Calculated properties

Within HSE06, LiGaCl4 (P2_1/c, monoclinic) is found to have a calculated energy band gap of 6.04 eV.
Cs3(PF6)2I (R-3c, rhombohedral) was studied in r2SCAN+rVV10, where its volume equals 20.7 Å^3/atom.
Within r2SCAN+rVV10, TlIn3I4 (Pm) is found to have a DOS effective mass of electrons mde of 0.44 mₑ, a minimum directional electron effective mass of 0.19 mₑ, a heaviest principal electron mass of 0.51 mₑ, a vertical energy gap from the conduction band edge to the next band up of 0.98 eV, a hole density-of-states effective mass of 0.77 mₑ and a minimum eigenvalue of the hole effective-mass tensor of 0.17 mₑ.
LuYSb2 (P4/mmm, tetragonal) was studied in r2SCAN+rVV10, where its volume equals 28.6 Å^3/atom.
Within PBEsol, GaAl (P4/nmm, tetragonal) is found to have a calculated energy band gap of 0.00 eV.
Within r2SCAN+rVV10, L12 La3In (Pm-3m, cubic) is found to have an enthalpy of formation of -0.39 eV atom⁻¹.
K2Mo2O7 (P-1, triclinic) was studied in r2SCAN, where its total magnetic moment per atom equals 0.00 Bohr magnetons per atom.
Within HSE06, Na2Ca2NCl3 (R-3m) is found to have a calculated smallest direct band-gap energy Eg,dir of 3.42 eV.
B2S3 (R-3c) was studied in HSE06, where its calculated smallest direct band-gap energy Eg,dir equals 2.32 eV.
Na5BiO5 (C2/m, monoclinic) was studied in r2SCAN, averaged at 300 K, where its average hole effective mass equals 6.35 mₑ.
CsAgTa2O6 (R3m) was studied in r2SCAN, where its static εr equals 51.7.
Y5Pt3 (Pnma, orthorhombic) was studied in r2SCAN, where its enthalpy of formation equals -1.05 eV atom⁻¹.
Within r2SCAN, Ca2Pt3Ga (R-3m, rhombohedral) is found to have an enthalpy of formation of -1.05 eV atom⁻¹.
Within r2SCAN, Cs2LaYS4 (R-3m, rhombohedral) is found to have an enthalpy of formation of -2.15 eV atom⁻¹.
Within the Bethe-Salpeter equation (on r2SCAN's bands, from G0W0's gap), KZr2(AsO4)3 (R-3c, rhombohedral) (gap: G0W0) is found to have a calculated optical gap (first bright exciton, based on the G₀W₀ band gap) of 6.32 eV.
NaClO2 (C2/c, monoclinic) was studied in r2SCAN, where its volume equals 14.7 Å^3/atom.
Sc2NCl (P6_3/mmc, hexagonal) was studied in r2SCAN+rVV10, where its volume equals 14.6 Å^3/atom.
Zr7Zn (Cmm2, orthorhombic) was studied in PBEsol, where its smallest principal value of the plasma frequency tensor equals 1.64 eV, its ħω_p (largest principal component) equals 2.57 eV, its square root of the Fermi-surface average of v_F² equals 1.79 10⁵ m/s, its resistivity–mean free path product equals 21.1 10⁻¹⁶ Ω m², its (ρλ)_min (best transport axis) equals 15.7 10⁻¹⁶ Ω m² and its resistivity scaling figure of merit ρ0 × λ (worst axis) equals 31.7 10⁻¹⁶ Ω m².
Within r2SCAN, CaMgCd (Pnma, orthorhombic) is found to have a calculated energy band gap of 0.00 eV.
NaMgBO3 (C2/c, monoclinic) was studied in r2SCAN, where its electronic contribution to the dielectric constant equals 2.60, its min. optical phonon freq. equals 80 cm^-1, its highest phonon frequency at Γ with the non-analytical term correction equals 1416 cm^-1 and its dielectric factor 1/ε∞ − 1/ε0 in the Fröhlich coupling equals 0.258.
Rb3(CO3)F (R3m) was studied in r2SCAN+rVV10, where its enthalpy of formation equals -2.14 eV atom⁻¹.
CdSn2Se3 (P-3m1, trigonal) was studied in r2SCAN, where its enthalpy of formation equals -0.48 eV atom⁻¹.
Within r2SCAN, GdZrH4 (P4/mmm, tetragonal) is found to have a ρ of 6.62 g/cc, an E_hull (compound itself excluded from the hull) of 9 meV per atom, an atomisation energy per atom of 3.85 eV atom⁻¹ and an electronic density of states at the Fermi level N(EF) of 0.14 per eV per atom.
Rb2KTlCl4 (R3m, rhombohedral) was studied in HSE06, where its calculated energy band gap equals 5.52 eV.